Calculated properties

When Rh3 W1 (Pmmn, no. 59) is calculated with vdW-DF-cx, the electronic density of states near the Fermi level (within about 0.2 eV) is 0.839 states/eV per atom.
We ran r²SCAN-L on the neutral platinum vacancy (VPt) (site 2 of 7) in Pt13 Rh3 (Amm2, no. 38) (supercell of 32 atoms, under rhodium-rich conditions) (remark: doubtful: it includes the strain energy of another functional's geometry) and found that its defect formation energy is 0.6 eV.
When the (11-20) face of Al1 Ge1 O3 (P-31m, no. 162) (9.7 Å thick film) is calculated with LDA, the valence band maximum below the vacuum level is 7.8 eV.
When a sheet of Bi2 Ca1 S4 is calculated with WC, the EA is 5.0 eV.
We ran r²SCAN on Sb11 Sn1 (P3m1, no. 156) and found that its cell parameter a is 4.311 Å and its c-axis length is 23.35 Å.
When the neutral oxygen vacancy (VO) (2-fold site) in Cl1 O4 Sb3 (P2/c, no. 13) (supercell of 32 atoms) is calculated with HSE06, the mean outward relaxation of the nearest neighbours around the defect is -0.185 Å and the maximum host-atom displacement is 0.327 Å.
We ran r²SCAN on the neutral germanium vacancy (VGe) (next to 2 Ge, 1 Mo and 5 Pt) in Ge2 Mo1 Pt2 Si1 (Pmc21, no. 26) (supercell of 24 atoms) and found that its electronic density of states near the Fermi level (within about 0.4 eV) is 0.304 states/eV per atom.
When the (110) face of Ir1 Li1 Sb1 Sc1 (F-43m, no. 216) (6.8 Å thick film) is calculated with vdW-DF-C09, the work function φ is 2.2 eV.